First-principles data

The (111) face of RuDyCa2O6 [C2/m] was studied in band alignment (HSE06, as a correction to r2SCAN+rVV10) (remark: about 0.8 eV less on a face of like energy; 4f levels left out), where its Ev(InP) − Ev (HSE06, lowest-energy facet) equals 0.68 eV.
TlDy2N [P63/mmc] was studied in r2SCAN, where its formation enthalpy equals -1.18 eV/atom.
eta-carbide-type Co3Mo3N was studied in r2SCAN, where its formation enthalpy equals -0.14 eV/atom.
Within r2SCAN+rVV10, Sc2YSb [P42/n] is found to have a bulk modulus B of 68 GPa.
2H-TaSe2 [P63/mmc] was studied in r2SCAN+rVV10, where its exfoliation energy equals 22.1 meV Å⁻² and its exfoliation energy without dispersion correction equals 4.69 meV Å⁻².
Within r2SCANh, V8IrY7O32 [I-4] is found to have a density of 5.17 g/cm³ and a decomposition energy (negative if stable) of 98 meV per atom.
Within r2SCAN+rVV10, Cs2In7Sb [P4mm] is found to have a shear elastic modulus of 16 GPa and an elastic modulus (E) of 41 GPa.
The (10-14) face of Sr2ZrSnB4O12 [R-3] was studied in r2SCAN, where its VBM depth below vacuum equals 7.43 eV.
Fe53P [R32] was studied in r2SCAN, where its density equals 7.55 g/cm³, its decomposition energy (negative if stable) equals 142 meV per atom, its atomization energy per atom equals 4.52 eV/atom and its density of states at the Fermi level equals 0.53 per eV per atom.
AgHf2 [I4/mmm] was studied in r2SCAN, where its net magnetization equals 0.00 μB per atom.
Ir at the Sn position in SnBeAsP [Cc] was studied in r2SCAN, against HSE06's band edges, where its defect donor level below the conduction band edge equals 1.02 eV, its acceptor charge transition level referenced to the VBM equals 0.94 eV and its trap depth of the deepest defect level, relative to the nearest band edge equals 0.46 eV.
Within a calculation of effective masses (r2SCAN on HSE06's structure, without spin-orbit coupling), Ba3Al3N5 [P-1] is found to have an energy separation between the highest and second-highest valence bands at the VBM k-point of 0.20 eV.
Na12Co4C4O28P3S [Cm] was studied in r2SCAN+U (remark: the magnetic order is undecided), where its net magnetization equals 0.02 μB per atom.
Within r2SCAN, the (511) surface of Pd3CuGa [Cmmm] is found to have a work function of 4.84 eV.
Sc2YN3 [P-3m1] was studied in r2SCANh, where its theoretical minimum direct band gap equals 1.71 eV, its density equals 4.93 g/cm³ and its decomposition energy (negative if stable) equals 56 meV per atom.
InV2 [I4/mmm] was studied in r2SCAN, where its volume equals 16.4 Å3/atom.
Within r2SCAN, the (01-12) face of IrMg3O6 [R-3] is found to have a VBM depth below vacuum of 5.52 eV.
Within HSE06, InCuGeTe4 [I-4] is found to have a theoretical minimum direct band gap of 1.32 eV and a theoretical electronic band gap Eg with SOC included of 0.78 eV.
Cu16SrBa7O16 [I-42m] was studied in r2SCANh, where its density equals 5.95 g/cm³ and its decomposition energy (negative if stable) equals 4 meV per atom.
Within r2SCAN+rVV10, BaSn3O4 [P21/c] is found to have a net magnetization of 0.00 μB per atom.
Within r2SCAN, PdLa [Cmcm] is found to have a formation enthalpy of -0.84 eV/atom. Measurements on it find a formation enthalpy of -150 kJ/mol (298 K, high temperature calorimetry).
Ni(NO3)2·2H2O [P21/c] was studied in r2SCAN+U+rVV10, where its theoretical bandgap equals 3.57 eV.
Within r2SCANh, VMg2BiO6 [Cmcm] is found to have a net magnetization of 0.00 μB per atom.
Dilute-limit Co incorporation in Hf6N5 [C2/m] was studied in r2SCAN, where its dilute heat of solution of Co equals 1.73 eV, its Co solution enthalpy at saturation equals 2.21 eV and its volume change per Co solute atom equals 11.2 Å³.
Sr on In's site in wurtzite InSb [P63mc] was studied in the study of a defect (r2SCAN+rVV10, against HSE06's band edges), where its ΔHf of the defect at EF = E_VBM + Eg/2 in its most favorable growth limit equals 1.85 eV.
The (10-11) face of HfTe [R-3m] was studied in r2SCAN+rVV10, where its specific surface energy equals 0.05 J/m^2.
IrSc6O12 [R-3] was studied in HSE06, where its theoretical bandgap equals 2.02 eV.
Within DD-r2SCANH with spin-orbit coupling, CuGePS [Pca21] is found to have an Eg^dir − Eg (DD-r2SCANH) of 0.28 eV.
Mg4Cu8Ge4PTe15 [Cm] was studied in HSEsol, where its net magnetization equals 0.00 μB per atom.
Sr3AlHO4 [I4/mcm] was studied in an estimate of Ce³⁺'s light (r2SCAN+U ΔSCF and a learned potential's force constants), where its estimated Ce³⁺ Stokes shift equals 0.16 eV and its est. emission FWHM per band (Ce³⁺ doublet, 300 K) equals 184 meV.
AlHg2CuTe4 [Pmn21] was studied in HSE06 with spin-orbit coupling where it matters, averaged at 300 K, over all directions, where its avg. mh* at the HSE06 level equals 0.40 m₀.
WZr7Ba16O32 [P4/mmm] was studied in r2SCAN0, where its density equals 6.31 g/cm³ and its decomposition energy (negative if stable) equals 16 meV per atom.